{"compound": "a-Si–Al–Zr–O–N (27.5 at.% Si, 8.6 at.% Al, 3.1 at.% Zr, 34 at.% O and 26.7 at.% N)", "method": "DFT (r2SCAN)", "remark": "a learned potential made the glass", "static relative permittivity": 8.338}
{"compound": "a-Al₂₀Y₁₁.₂Sc₅.₂La₃.₆O₆₀", "method": "DFT (r2SCAN)", "remark": "a learned potential made the glass", "static relative permittivity": 14.153}
{"compound": "a-Al–Hf–O–N (35.1 at.% Al, 8.8 at.% Hf, 28.1 at.% O and 28.1 at.% N)", "method": "DFT (r2SCAN)", "remark": "a learned potential made the glass", "static relative permittivity": 12.354}
{"compound": "amorphous Si57Sr22Zr15Al6 oxide", "method": "DFT (r2SCAN)", "remark": "a learned potential made the glass", "static relative permittivity": 8.269}
{"compound": "a-Al₂₆.₄Sc₁₃.₆O₆₀", "method": "DFT (r2SCAN)", "remark": "a learned potential made the glass", "static relative permittivity": 12.296}
{"compound": "non-crystalline silicon aluminum oxide (Si0.87Al0.13O1.935)", "method": "DFT (r2SCAN)", "remark": "a learned potential made the glass", "static relative permittivity": 4.138}
{"compound": "amorphous As18Ge14Se68", "method": "DFT (r2SCAN)", "remark": "a learned potential made the glass", "static relative permittivity": 8.595}
{"compound": "a-In₂₃.₄Ge₉.₄Al₃Sn₁.₉O₆₂.₃", "method": "DFT (r2SCAN)", "remark": "a learned potential made the glass", "static relative permittivity": 13.837}
{"compound": "a-Si₃₀.₂Al₃.₇O₆₆", "method": "DFT (r2SCAN)", "remark": "a learned potential made the glass", "static relative permittivity": 4.014}
{"compound": "a-AsSbSe (atomic ratio As:Sb:Se = 22:34:44)", "method": "DFT (r2SCAN)", "remark": "a learned potential made the glass", "static relative permittivity": 20.931}
{"compound": "a-Hf₁₆.₇Zr₉.₇Al₈.₃O₆₅.₃", "method": "DFT (r2SCAN)", "remark": "a learned potential made the glass", "static relative permittivity": 18.930}
{"compound": "amorphous Si66Zr25Al9 oxide", "method": "DFT (r2SCAN)", "remark": "a learned potential made the glass", "static relative permittivity": 6.868}
{"compound": "a-InGeSeS (atomic ratio In:Ge:Se:S = 11:48:16:25)", "method": "DFT (r2SCAN)", "remark": "a learned potential made the glass", "static relative permittivity": 22.641}
{"compound": "a-Zn₂₂.₄Sn₁₁Ga₈.₉O₅₇.₇", "method": "DFT (r2SCAN)", "remark": "a learned potential made the glass", "static relative permittivity": 13.571}
{"compound": "a-La₂₇.₃Si₁₀.₆O₆₂.₁", "method": "DFT (r2SCAN)", "remark": "a learned potential made the glass", "static relative permittivity": 19.419}
{"compound": "a-Al–Si–La–O–N (26.1 at.% Al, 9 at.% Si, 7.7 at.% La, 34.3 at.% O and 22.9 at.% N)", "method": "DFT (r2SCAN)", "remark": "a learned potential made the glass", "static relative permittivity": 11.973}